Calculations on the reaction CH3* → CH3(g) (desorption of a radical) at a surface Si atom on otherwise H-covered 3C-SiC(001)-2×1 (a neighbouring Si bears H, 1.52 nm² cell) with RPBE//r²SCAN+rVV10 (remark: not checked against measurements) yield an energy change on desorption of 3.00 eV.
Calculations on the reaction Al(CH3)2* → AlCH3* + CH3(g) (desorption of a radical) at a surface As atom on otherwise adsorbate-free GaAs(110) surface (lateral cell area of 1.35 nm²) with rev-vdW-DF2//r²SCAN+rVV10 (remark: not checked against measurements) yield an energy change on desorption of 2.98 eV.